Simulation summary

HSE06+SOC predicts that Ag3InAl2Se6 (silver indium aluminum selenide) [#82] has an intrinsic charge-carrier density (ni, 900 K) of 6.9e+14 cm^-3.

r2SCAN+SOC predicts that the Fe-Au compound FeAu4 [#87] has an orbital magnetic moment of iron with spins along [−0.02 −0.50 1] of 0.001 Bohr magnetons, an orbital magnetic moment of gold with spins along [−0.02 −0.50 1] of 0.011 Bohr magnetons, an orbital magnetic moment of iron with spins along [1 0.07 0.15] of 0.006 Bohr magnetons and an orbital magnetic moment of gold with spins along [1 0.07 0.15] of 0.008 Bohr magnetons.

r2SCAN shifted to the HSE06 gap predicts that SrCa3(CO3)4 [#155] has a direct absorption edge (α = 10 μm⁻¹) of 8.28 eV.

r²SCAN gives the Mg-Pt-Zn compound Mg2Pt2Zn [#71] a Pt-site Vzz of -41.3 ×10²¹ V/m² and an EFG asymmetry (Pt) of 0.45.

HSE06+SOC gives the Li-Zn-Sn compound Li3Zn2Sn4 [#194] an intrinsic σ/τ along the a axis at 300 K of 230 ×10¹⁸ per Ω m s, an intrinsic σ/τ along the a axis at 600 K of 230 ×10¹⁸ per Ω m s, an intrinsic σ/τ along the a axis at 900 K of 240 ×10¹⁸ per Ω m s, an intrinsic σ/τ along c at 300 K of 100 ×10¹⁸ per Ω m s, an intrinsic σ/τ along c at 600 K of 100 ×10¹⁸ per Ω m s and an intrinsic σ/τ along c at 900 K of 100 ×10¹⁸ per Ω m s.

r2SCAN with HSE06 band edges predicts that a W(Ta) center in Ba2LaTaO6 (barium lanthanum tantalum oxide) [#12] (remark: further charges may be stable) has a ZPL (h⁺ capture at q = 0) of 4.04 eV.

HSE06 with a spin-orbit shift gives the 2D heterostructure GeH/BiTeI (remark: unreliable, as it has next to no gap) a computed bandgap of the bottom layer of 0.974 eV and a computed bandgap of the top layer of 1.952 eV.

r2SCAN+rVV10 gives Rb3KAu2Sb2 [Pm] an abs(CQ) for Au of 654 MHz and a highest nuclear quadrupole resonance frequency of gold of 327 MHz.

r²SCAN predicts that LaCu2PuO2Se2 [#99] has an abs(CQ) for Cu of 2.37 MHz, a highest nuclear quadrupole resonance frequency of copper of 1.35 MHz, an O-site Vzz of -1.08 ×10²¹ V/m², an EFG asymmetry (O) of 0.25, an abs(CQ) for O of 0.666 MHz and a highest nuclear quadrupole resonance frequency of oxygen of 0.197 MHz.

r2SCAN+rVV10 gives the interface between Cd (0001) and ZrN (001) (remark: the work of adhesion missed its lab check) a metal–substrate distance of 2.99 angstrom.

r²SCAN predicts that Sr2CuZn4Ga3 [P-4m2] has a shear modulus μ of 23.4 GPa and an AU of 0.96.

r2SCAN+rVV10 shifted to the HSE06 gap predicts that ordered CaAs0.5P0.5 [#187] has a linear absorption coefficient (direct transitions, 589 nm) of 5.2 per μm.